First-principles data

1. amorphous InGaZnO4 generated with a cooling rate of 270 K/ps, O atom (bonded to 3 In and 1 Zn; 3.75 Å from the defect) at interstitial H (charge -1; as a hydroxyl; nearest metals Zn at 2.6 Å, Zn at 2.7 Å, Zn at 2.8 Å, In at 2.9 Å and In at 3.3 Å): HSE06 on r2SCAN geometries (remark: such values missed their lab check; a learned potential made the glass; metals trap two of the electrons, and in HSE06 such forms are almost never as stable as charge +1; includes a lasting rearrangement of the glass; the sign means little, as η is near 1) ¹⁷O QCC (C_Q) 2.14 MHz
2. amorphous phase of In-Ga-Zn-O with 2:1:1 cation stoichiometry, O atom (bonded to 1 In, 2 Ga and 1 Zn; to 1 In and 2 Ga without the defect; 3.40 Å from the defect) at an O vacancy (charge +2; the missing O was bonded to 2 Ga and 1 Zn; nearest metals Zn at 2.0 Å, Ga at 2.2 Å, Ga at 2.3 Å, Ga at 2.5 Å and Ga at 3.3 Å): HSE06 on r2SCAN geometries (remark: such values missed their lab check; a learned potential made the glass) ¹⁷O QCC (C_Q) 3.60 MHz